1. SnHf8 in I4/mmm, #139, (100) surface, film 9.5 angstroms in thickness: HISS electron work function 3.53 eV
2. Zn3MgSi2O8 in C2, #5, neutral point defect V_Zn (site 2 of 2), supercell size: 28 atoms: mTASK total spin moment ms of the cell 2 Bohr magnetons, largest atomic spin magnetic moment 0.335 Bohr magnetons